DFT results

La$_{3}$OZn [Pm$\bar{3}$m] was studied in HSE06, where its aggregate compressional wave velocity V$_{P}$ equals 4.143 km s⁻¹, its aggregate shear-wave velocity V$_{S}$ equals 2.349 km s⁻¹ and its Debye temperature (elastic) equals 264.2 K.
AgAlZr$_{2}$ [Pmmm] was studied in PBEsol, where its aggregate compressional wave velocity V$_{P}$ equals 4.971 km s⁻¹, its aggregate shear-wave velocity V$_{S}$ equals 2.511 km s⁻¹ and its Debye temperature (elastic) equals 314.6 K.